{"formula": "monoclinic GeCl3F3Si", "sg": "No. 12", "case": "pressurized to 2 GPa", "xc": "LC-ωPBE", "calculated smallest direct gap [eV]": 11.93}
{"formula": "orthorhombic InGaPAs", "sg": "No. 25", "xc": "evGW0@r²SCAN", "calculated smallest direct gap [eV]": 1.235}
{"formula": "orthorhombic C4H10NO5Re", "sg": "No. 29", "case": "pressurized to 2 GPa", "xc": "vdW-DF-cx", "calculated smallest direct gap [eV]": 3.742}
{"formula": "SrHSeBr", "sg": "P63mc", "xc": "PBEsol", "calculated smallest direct gap [eV]": 3.179}